Computed values

With rev-vdW-DF2, we obtain for the Sr3Zn3Ga (110) surface in P-1 (thickness t = 8.4 Å) an electronic density of states near the Fermi level (within about 0.2 eV) of 0.750 states/eV per atom.
Calculations on NaLuRuH6 in F-43m with PBEsol+DMFT yield a maximum long-time d-shell magnetic moment in the paramagnetic phase of 0.004 μ_B and a maximum instantaneous local moment of a d shell of 1.280 μ_B.